Simulation summary

An O atom (in C6H15O3Si; bonded to C and Si; one of 2 alike) of the adsorbed product of the step O-H* + Si(OEt)4 → O-Si(OEt)3* + EtOH on a-SiO2 functionalized with OH at 4.1 groups/nm² (at a coverage of 0.69/nm²) was studied in r2SCAN on r2SCAN+rVV10 geometries (remark: one small patch, and a learned potential made the glass; the surface is metastable, as it has a lower form; the product may have lower forms), where its Bader effective charge of oxygen in the ground state equals -1.39 e, its Bader charge of O with the core hole (hole charge included) equals -0.78 e, its Bader electrons gained by the adsorbate upon core-hole creation (overestimates the charge transfer) equals 0.08 and its spread of initial-state O 1s binding-energy shifts over like sites (maximum minus minimum) equals 0.08 eV.